Simulation summary

DFT (PBE) run on cubic BAs(110) (F-43m), 5.1 Å thick film finished: surface energy = 1.47 J m⁻²
PW91 run on rocksalt SiC(001) (Fm-3m), 16.2 Å thick film (remark: doubtful: it includes the strain energy of another functional's geometry) finished: surface energy = 1.25 J m⁻² [observed: SiC (phase not stated): mean surface energy = 2.8 J/m² (ceramic)]
DFT (PBEsol) run on WTi(010) (Cmmm), 13.7 Å thick film (remark: doubtful: it includes the strain energy of another functional's geometry) finished: surface energy = 2.67 J m⁻²
DFT (PBE) run on B2 FeRh (Pm-3m), (110) surface, 12.6 Å film (remark: doubtful: it includes the strain energy of another functional's geometry) finished: surface energy = 1.86 J m⁻²
PBE+rVV10L run on SnCu2Au(100) (Ama2), 6.5 Å thick film (remark: doubtful: it includes the strain energy of another functional's geometry) finished: surface energy = 1.01 J m⁻²
DFT-LDA run on NiTeSe(11-20) (P3m1), 3.7 Å thick film (remark: doubtful: it includes the strain energy of another functional's geometry) finished: surface energy = 0.75 J m⁻²
PET-OMat-S (machine-learned potential) run on TaNbN2 (P-6m2), (11-20) surface, 4.4 Å film finished: surface energy = 2.63 J m⁻²
PET-OMat-S (machine-learned potential) run on ordered Ga0.8Al0.2As(010) (Cm), 4.0 Å thick film finished: surface energy = 0.47 J m⁻²